Simulation summary

r2SCAN+SOC gives tetragonal V5Se4(101) (space group I4/m, #87) (film thickness 9.2 Å) (remark: doubtful: the cells may differ in a second way, such as a distortion that only some of them made, so their differences needn't come from the stated change) a work function of 4.33 eV.
HISS gives tetragonal Fe7Mn(100) (space group I4/mmm, #139) (film thickness 5.9 Å) (remark: doubtful) a work function of 4.65 eV.
In experiments on Fe (Im-3m), the work function is 4.4 eV ((001) face, approximate value). DFT (LDA) gives the (001) surface of Fe (space group Fm-3m) (10.2 Å film) (remark: doubtful) a work function of 5.12 eV.
AM05 gives trigonal Sn6CuAu3Ni2(11-20) (space group P-31m, #162) (film thickness 3.6 Å) a work function of 4.30 eV.
N12-SX predicts that cubic Mg3Ba(110) (space group Fm-3m, #225) (film thickness 22.0 Å) has a work function of 2.37 eV.
DFT (r2SCAN) gives orthorhombic In4NiCa(110) (space group Cmcm, #63) (film thickness 8.5 Å) a work function of 3.70 eV.
HSE03 predicts that hexagonal Co2Sc(10-10) (space group P6_3/mmc, #194) (film thickness 12.4 Å) has a work function of 3.49 eV.
hybrid DFT (HSE06) gives a (10-10) film of HfAgZn (about 13 Å thick (on the ordered crystal's own axes), with Cd for the outermost Ag) a work function of 4.30 eV.